Computed values

- adsorbed cyclo[C(C(CH3)2)CH(O)CHC(CH2)CHCH] on the Ru(0001) surface: optB88-vdW//rev-vdW-DF2 (remark: the same calculation in rev-vdW-DF2 missed its lab check) E_form (ref. CH4(g), H2O(g), H2(g)) 7.34 eV